Simulation summary

Q: What does r²SCAN give for Li3Tl5Sb (P63/mcm)?
A: The net magnetic moment μ is 0.00 Bohr magnetons per atom.

Q: What does phonons alone in r2SCAN, at 300 K give for Pd<sub>2</sub>CuZn (Fm-3m, No. 225)?
A: The electron λ<sub>mfp</sub>(300 K) is 60.4 nm.

Q: What does r²SCAN give for CaNiGa2 (Cmcm)?
A: The ρ(300 K) is 17.8 μΩ cm.

Task: estimate the DD-r2SCANH with spin-orbit coupling result for Cu<sub>2</sub>IBr (I-42d, No. 122).
Answer: offset of the lowest direct gap above the band gap computed with DD-r²SCANH 0.00 eV

Q: What does r²SCAN give for DyOF (R-3m)?
A: The ΔE<sub>f</sub> is -4.25 eV atom⁻¹.

Q: What does r2SCAN+rVV10 give for Cs<sub>3</sub>CdCl<sub>5</sub> (I4/mcm, No. 140)?
A: The net magnetic moment μ is 0.00 Bohr magnetons per atom.

Task: estimate the r²SCAN result for magnesium orthotellurate (R3, No. 146).
Answer: mean atomic volume 10.6 Å³ per atom

Q: What does r²SCAN give for AgAlTe2 (Pmc21)?
A: The net magnetic moment μ is 0.00 Bohr magnetons per atom.

Task: estimate the GGA-PBEsol result for PbZn<sub>2</sub>S<sub>2</sub> (P3m1, No. 156).
Answer: ρ<sub>calc</sub> 5.98 g/cm³ and total density of states (TDOS) at E<sub>F</sub> 0.14 per eV per atom

Q: What does GGA-PBEsol give for Hf<sub>3</sub>NbTc<sub>2</sub>Ge<sub>3</sub> (Amm2, No. 38)?
A: The ΔE<sub>f</sub> is -0.63 eV atom⁻¹.

Q: What does GGA-PBE give for SrCuBiTe (P4/nmm, No. 129)?
A: The ρ<sub>calc</sub> is 7.18 g/cm³, the signed distance to the hull of all other phases (positive above) is 235 meV atom⁻¹, the cohesive energy per atom is 3.16 eV atom⁻¹ and the total density of states (TDOS) at E<sub>F</sub> is 0.19 per eV per atom.

Task: estimate the isotropic Eliashberg theory in r2SCAN result for YScB<sub>4</sub> (P6/mmm, No. 191).
Answer: r2SCAN-based critical temperature within the isotropic Migdal–Eliashberg formalism 0.4 K